First-principles data

| Formula | Symmetry | Theory | Result |
|---|---|---|---|
| Ba3U2SnS9 | #164 | r2SCAN+rVV10 | average QTAIM charge of Ba 1.60 e; average QTAIM charge of U 2.08 e; average QTAIM charge of Sn 1.48 e; average QTAIM charge of S -1.16 e |
| La6Mg5Ga | Cmmm | r2SCAN | average QTAIM charge of La 0.74 e; average QTAIM charge of Mg -0.55 e; average QTAIM charge of Ga -1.72 e |
| Rb2MnCl2F4 | #139 | r2SCAN+U | average QTAIM charge of Rb 0.91 e; average QTAIM charge of Mn 2.06 e; average QTAIM charge of Cl -0.55 e; average QTAIM charge of F -0.69 e |
| Ba4IrAg3 | #6 | r2SCAN | average QTAIM charge of Ba 1.11 e; average QTAIM charge of Ir -1.70 e; average QTAIM charge of Ag -0.92 e |
| Au14SnSb | #38 | r2SCAN | average QTAIM charge of Au -0.11 e; average QTAIM charge of Sn 0.84 e; average QTAIM charge of Sb 0.64 e |
| Pt5ZnBi | #123 | r2SCAN | average QTAIM charge of Pt -0.33 e; average QTAIM charge of Zn 0.83 e; average QTAIM charge of Bi 0.79 e |
| Y2Fe2B2C | #12 | r2SCAN | average QTAIM charge of Y 1.75 e; average QTAIM charge of Fe 0.01 e; average QTAIM charge of B -0.99 e; average QTAIM charge of C -1.52 e |
| C10H8CuN2O6PV | P-1 | r2SCAN+rVV10 | average QTAIM charge of N -1.32 e; average QTAIM charge of H 0.12 e; average QTAIM charge of Cu 1.22 e; average QTAIM charge of V 2.24 e; average QTAIM charge of C 0.20 e; average QTAIM charge of P 3.88 e |
| LaPtCuGe2 | #119 | r2SCAN | average QTAIM charge of La 1.59 e; average QTAIM charge of Pt -1.08 e; average QTAIM charge of Cu -0.03 e; average QTAIM charge of Ge -0.24 e |
| La(OH)2I | #11 | r2SCAN | average QTAIM charge of La 2.20 e; average QTAIM charge of O -1.32 e; average QTAIM charge of H 0.57 e; average QTAIM charge of I -0.69 e |
| Zr2Ni14Si3 | #166 | r2SCAN | average QTAIM charge of Zr 1.80 e; average QTAIM charge of Ni -0.34 e; average QTAIM charge of Si 0.39 e |
| Sr2VMoO6 | #139 | r2SCAN+U | average QTAIM charge of Sr 1.64 e; average QTAIM charge of V 2.03 e; average QTAIM charge of Mo 2.54 e; average QTAIM charge of O -1.31 e |
| Ir2PdZn9 | P4/mmm | r2SCAN | average QTAIM charge of Ir -1.02 e; average QTAIM charge of Pd -0.61 e; average QTAIM charge of Zn 0.29 e |
| β-BaAlF5 | - | r2SCAN | average QTAIM charge of Ba 1.77 e; average QTAIM charge of Al 2.64 e; average QTAIM charge of F -0.88 e |
| C10H10N4O2S2 | #2 | r2SCAN+rVV10 | average QTAIM charge of C 0.24 e; average QTAIM charge of H 0.14 e; average QTAIM charge of O -1.22 e; average QTAIM charge of N -0.46 e; average QTAIM charge of S 0.22 e |
| Ca5Zr3F22 | #18 | r2SCAN | average QTAIM charge of Ca 1.72 e; average QTAIM charge of Zr 2.91 e; average QTAIM charge of F -0.79 e |